{"formula": "a-GaZnO (Ga:Zn = 5:1)", "case": "Ga atom (bonded to 5 O; 3.97 Å from the defect) at interstitial H (charge +1; as a hydroxyl; nearest metals Zn at 2.4 Å, Ga at 2.6 Å, Ga at 2.6 Å, Zn at 2.8 Å and Zn at 2.8 Å)", "xc": "r²SCAN", "remark": "not checked against measurements; a learned potential made the glass; without the cell's charged background, about 0.2 eV higher per unit of positive charge; with the core hole its sign may differ", "initial-state Ga 1s binding-energy shift (relative to its element's mean in the defect-free film) [eV]": -0.01, "initial-state Ga 1s binding-energy shift (relative to the same atom without the defect) [eV]": -0.02}
{"formula": "aqueous cleavage of the Si-H bond of SiH-H on an edge of a ten-atom cage cut from silicon and capped with H, as on a (100) face (a cluster model of silicon) by F⁻", "case": "3 further explicit waters, etchant at 1 mol/L, associative path", "xc": "r2SCAN-D4/SMD//B3LYP-D4", "remark": "this method missed its lab check", "Gibbs energy of the reactant complex relative to the separated reactants (25 °C) [kJ/mol]": 30.6, "Gibbs energy of the first transition state relative to the separated reactants (Si-F forms, 25 °C) [kJ/mol]": 55.9, "Gibbs energy of the intermediate relative to the separated reactants (adduct, 25 °C) [kJ/mol]": 46.3, "Gibbs energy of the second transition state relative to the separated reactants (Si-H breaks and H transfer, 25 °C) [kJ/mol]": 103.1, "Gibbs energy of the product complex relative to the separated reactants (25 °C) [kJ/mol]": -17.0}